Simulation summary

1. Cu2Sc7Te2 (Imm2): DFT (r2SCAN) crystal density 4.76 g/cm3, energy above the lowest-energy combination of other phases 16 meV per atom, E_coh 4.28 eV per atom, DOS(E_F) 0.77 per eV per atom